First-principles data

- monoclinic Mg4CdHg5Te10 (C2, monoclinic): HISS (remark: doubtful: it includes the strain energy of another functional's geometry) mixing enthalpy with respect to I-4m2 Mg2Cd3Te5 and I-4m2 Mg2Hg3Te5 0.768 meV atom⁻¹